DFT (PBEsol) run on ordered AlP0.75As0.25 (Pm), Ge_{Al} center (site 5 of 8), with 4.17% germanium finished: lattice constant a = 9.549 Å, lattice constant b = 3.923 Å, lattice constant c = 9.559 Å, mean distance from the doped site to its 4 nearest neighbours = 2.418 Å, change in volume per atom = -0.061 %